Crystal	System	Functional	Remark	Total-energy difference E_surface layer − E_6th layer [eV]	Segregation energy from the 6th to the 2nd atomic layer, negative if favorable [eV]	Segregation energy, 6th atomic layer → 3rd atomic layer (negative = favourable) [eV]	Segregation energy from the sixth to the fourth atomic layer, negative if favourable [eV]
chlorine-passivated silicon (110) surface	neutral Pb atom on Si's site, 1.25 nm² cell	ωB97M-V//r²SCAN+rVV10	r2SCAN+rVV10 missed its lab check; includes the strain of a crowded layer	0.44	-0.09	-0.08	-0.05
clean GaP(110)	neutral B atom on Ga's site, 1.25 nm² cell	r²SCAN+rVV10	this method missed its lab check	-0.16	-0.12	-0.05	-0.03
clean GaAs(110) surface	neutral S atom on As's site, 1.35 nm² cell	r²SCAN+rVV10	this method missed its lab check; may include the trapping of the dopant's carrier	-0.94	-0.46	-0.25	-0.23
clean InAs(110) surface	neutral Ga atom on In's site, 1.57 nm² cell	r²SCAN+rVV10	this method missed its lab check	0.04	-0.01	-0.01	-0.01